[r²SCAN+rVV10] short-circuited TiN(111)/Al₀.₆₇Sc₀.₃₃N(0001)/TiN(111) capacitor with a wurtzite film and Ti-terminated electrodes, 8 cation planes thick, ordered alloy with zigzag chains of the rarer cation, rock-salt TiN strained to fit the film, abrupt single-domain model, with 2/3 N added for each outermost cation at its top interface (remark: not checked against measurements; the electrode is strained by up to 5.6%; an electrode reconstructed; such voltages were far off in lab checks, mostly with the wrong sign): built-in potential at zero displacement field (top minus bottom electron barrier) = 0.63 V
[r²SCAN] a-InGaZnO (In:Ga:Zn = 1:1:2), O atom (neighbours Ga at 1.78 Å (which has 3 O), Zn at 1.90 Å (4 O), In at 2.10 Å (5 O); 2.86 Å from the defect) at an O vacancy (charge +1; the missing O was bonded to 1 In and 2 Ga; nearest metals Ga at 1.8 Å, Ga at 1.8 Å, In at 2.3 Å, Zn at 3.1 Å and Ga at 3.4 Å) (remark: not checked against measurements; a learned potential made the glass; this form is never the stable one in HSE06): ¹⁷O Fermi contact term = -24.9 MHz, oxygen-17 principal hyperfine parameter A of smallest magnitude = -15.4 MHz, ¹⁷O HFC tensor principal value of intermediate magnitude = -15.7 MHz, principal ¹⁷O hyperfine coupling constant of largest magnitude = -43.7 MHz